DFT results

* bare, unpassivated (0001) surface of the α polymorph of Al$_2$O$_3$, surface Al atom (bonded to 3 O, and to N of the adsorbate; 0.4 Å above the adsorbate-free surface's top heavy atom) beside intact adsorbed trisilylamine, adsorbed at a surface density of 0.73 × 10¹⁴ per cm²: HSE06 ΔSCF on r2SCAN+rVV10 geometries (remark: its lab check passed, but had no case like this; its calibration, in a metal, may not carry over; at best metastable, as a reacted form is lower) Al 2p3/2 core-level binding energy (CLBE, from the surface's pre-adsorption vacuum level, aligned to one measured peak) 78.60 eV
* clean RuAl(110) slab, surface Al atom (bonded to 6 Ru and 3 Al, and to 2 O and Ru of the adsorbate; 0.1 Å below the adsorbate-free surface's top heavy atom; one of 2 alike) beside intact adsorbed RuO4, adsorbed at a surface density of 1.00 × 10¹⁴ per cm²: r2SCAN ΔSCF on r2SCAN+rVV10 geometries (remark: its lab check passed, but had no case like this; partly dissociated, with a bond stretched by over 18%; its calibration, in a metal, may not carry over; at best metastable, as a reacted form is lower) E$_B$(Al 2p3/2) (E$_F$ = 0, calibrated to one experimental line) 72.65 eV
* clean AlN(10$\bar{1}$0) slab, surface Al atom (bonded to 3 N, and to C of the adsorbate; level with the adsorbate-free surface's top heavy atom) beside reacted AlMe3 (split into C2H6Al (on Al and N) and CH3 (on Al)), adsorbed at a surface density of 1.08 × 10¹⁴ per cm²: PBEsol ΔSCF on r2SCAN+rVV10 geometries (remark: its lab check passed, but had no case like this; its calibration, in a metal, may not carry over; other products may be lower) Al 2p3/2 core-level binding energy (CLBE, from the surface's pre-adsorption vacuum level, aligned to one measured peak) 78.21 eV
* bare Al(111), surface Al atom (bonded to 6 Al, and to Cl of the adsorbate; 0.4 Å above the adsorbate-free surface's top heavy atom) beside reacted SiH2Cl2 (split into ClH2Si (on Al) and Cl (on Al)), coverage 0.91 per nm²: RPBE ΔSCF on r2SCAN+rVV10 geometries (remark: its lab check passed, but had no case like this; other products may be lower) E$_B$(Al 2p3/2) (E$_F$ = 0, calibrated to one experimental line) 73.06 eV, Al 2p3/2 BE shift from the substrate signal 0.42 eV